First-principles data

At the r2SCAN+rVV10 level, TlNbOBr4 (No. 5) (+3.6% shear strain between [010] and [100]) shows a ⟨dNN⟩ of 2.438 Å, a shortest Nb–X distance (X in the first shell) of 1.767 Å and a maximum first-shell Nb–neighbour separation r_max of 1.767 Å.

According to PBE0-1/3, BaSr2Zr3O9 (No. 123) has a calculated band gap of 6.3 eV.

According to PET-OMat-S (machine-learned potential), ordered PbS0.8Te0.2 (No. 166) has a K0 of 47 GPa.

According to HSE06 hybrid DFT, CaZr2Ni2 (I4/mmm) has an E_form of -0.1 eV/atom.

According to rigid-ion Morse (force field), Mg4ZnO5 (I4/mmm) (+2.4% biaxial strain in the (001) plane, other dimensions held) has a strain energy per atom of 12.41 meV/atom and an average in-plane stress (σxx + σyy)/2 (tensile > 0) of 8.136 GPa.

At the DFT (PBEsol) level, Cu3In2RhO6 (C2/m) shows a directional harmonic mean hole mass ⟨1/mh*⟩⁻¹ of 1.186 m0, a Hill-averaged shear modulus GH of 38.94 GPa, an aggregate Young's modulus Y (VRH) of 107.4 GPa, a highest Gamma-point phonon wavenumber of the calculated cell of 667.1 cm⁻¹, a ΔE_mix vs. R-3m CuRhO2 and R-3m CuInO2 of -6.449 meV/atom and an isotropic Poisson ratio (VRH) of 0.379.

According to HISS, Na2AgBi (Cmcm) has a V/N of 28 Å³/atom.

At the HSE06+D3(BJ) level, POFCl2 (No. 14) shows a calculated band gap of 7.0 eV.